Simulation summary

α-Bi2O3 (P21/c), (10-1) surface, ending in Bi (out of BiO) over O (out of BiO) and Bi | r²SCAN | surface energy σ: 0.41 J m-2
(10-10) intermetallic Au2Ga2Sn surface (P63/mmc, hexagonal), terminated by half a layer of Sn over AuGa | r²SCAN | surface energy σ: 0.72 J m-2
LaAuOSe (Cmme), (111) surface, ending in half a plane of Au over Se | r²SCAN | surface energy σ: 0.66 J m-2
(001) double perovskite Ca2CoO6W surface, terminated by half a layer of Ca2O2 over 2 O | r²SCAN+U | surface energy σ: 1.36 J m-2
silver nickel rhodium fluoride (Ag2NiRhF8) (P2/m, monoclinic), (001) slab, terminated by half a layer of Ag over 2 F | r²SCAN | surface energy σ: 0.54 J m-2
Ni2Mn3O8 (C2/m), (110) surface, ending in O over O and Ni | r²SCAN+U | surface energy σ: 1.44 J m-2
Li2BeF4 (R-3), (10-11) surface, ending in Be over Li | r²SCAN | surface energy σ: 0.66 J m-2
K2Fe(SO4)F3 (Pbcn), (100) surface, ending in K over F | r²SCAN+U | surface energy σ: 0.34 J m-2